DFT results

Q: What does r2SCAN give for NpBe13 (Fm-3c, no. 226)?
A: The smallest beryllium–beryllium separation d_min is 2.15 Å and the Np–Be nearest-neighbor distance is 3.01 Å.

Q: What does r2SCAN+rVV10 give for C14H14Cl2CuN2O2 (P-1)?
A: The elastic stiffness constant C11 is 31.7 GPa, the elastic stiffness constant C12 is 8.3 GPa, the elastic stiffness constant C13 is 11.7 GPa, the elastic stiffness constant C22 is 15.1 GPa, the elastic stiffness constant C23 is 10.7 GPa and the elastic stiffness constant C33 is 26.3 GPa.

Q: What does r2SCAN give for TiV3Ru4 (Pmmm, no. 47)?
A: The Ti 3d PDOS at E_F (states/eV/Ti atom) is 0.44, the V 3d PDOS at E_F (states/eV/V atom) is 1.52 and the Ru 4d PDOS at E_F (states/eV/Ru atom) is 0.52.

Q: What does r2SCAN give for ZrCo2Ga5 (I4/mmm, no. 139)?
A: The interband ε_2 at 0.5 eV is 38, the interband ε_2 at 0.75 eV is 36, the interband ε_2 at 1 eV is 29, the interband ε_2 at 1.25 eV is 26, the interband ε_2 at 1.5 eV is 22 and the interband ε_2 at 2 eV is 20.

Q: What does HSE06 give for WF5 (C2/c, no. 15)?
A: The largest magnitude of the magnetisation integrated over one W-centred atomic sphere is 0.42 μB.

Task: estimate the r2SCAN result for Sr4GaTaO8 (Cmmm, no. 65).
Answer: a-axis hole mass m_h,a 1.0 m₀, effective mass of holes in the b direction 2.0 m₀ and hole mass parallel to the c-axis 14 m₀

Task: estimate the r2SCAN result for RbNaNiAs2 (Cmcm, no. 63).
Answer: density of states effective mass for electrons 1.4 m₀, effective conduction band density of states (300 K) 4.1e+19 cm⁻³, ΔE to next CB 0.10 eV, m_h* 1.2 m₀, valence band DOS mass 2.8 m₀ and effective DOS N_v (T = 300 K) 1.2e+20 cm⁻³

Q: What does r2SCAN+rVV10 give for ZrSeI (Pmmn, no. 59)?
A: The σ_abs/V for a small spherical nanoparticle in water at λ = 400–700 nm is 14 μm²/μm³ and the σ_abs/V for a small spherical nanoparticle in water at λ = 700–1350 nm is 14 μm²/μm³.